DFT results

HSE predicts that Pb2CdSnTe4 (Cccm) (remark: doubtful: it includes the strain energy of another functional's geometry) has a formation energy of -0.39 eV/atom.
GGA-PBEsol predicts that Cu2SnBi (P3m1) has a formation energy of 0.02 eV/atom.
PET-MAD-S 1.6 (machine-learned potential) predicts that LaCaPS (R-3m) has a formation energy of -1.87 eV/atom.
r²SCAN gives PdCuBiSeS (Cmc21) a formation energy of -0.32 eV/atom.
optB88-vdW gives La8Bi2Te4SeS (C2/m) (remark: doubtful: it includes the strain energy of another functional's geometry) a formation energy of -1.60 eV/atom.
GGA-PBEsol gives IrCuS4 (Cmmm) a formation energy of -0.05 eV/atom.
MACE-MPA-0 (machine-learned potential) gives Ga2B3NSb4 (R3m) a formation energy of 0.48 eV/atom.
HSE predicts that Ti4PAsSb2 (P2/m) (remark: doubtful: it includes the strain energy of another functional's geometry) has a formation energy of -0.79 eV/atom.
r²SCAN gives Zn2STe (I-42d) a formation energy of -0.74 eV/atom.
GGA-PBEsol gives RhNiCu2Al4 (Imm2) a formation energy of -0.56 eV/atom.
r²SCAN+D3(BJ) predicts that LiAgB2S4 (I-4) (remark: doubtful: it includes the strain energy of another functional's geometry) has a formation energy of -0.69 eV/atom.
vdW-DF2 gives Mo3Hf2Ta3C8 (P2/m) (remark: doubtful: it includes the strain energy of another functional's geometry) a formation energy of -0.38 eV/atom.